Crystal, Symmetry, Case, Functional, Remark, Surface formation energy [J/m2]
tetragonal Ag2MgGeS4, "P-42m, No. 111", (103) slab, DFT-r2SCAN, perhaps lowered by a distortion, 0.49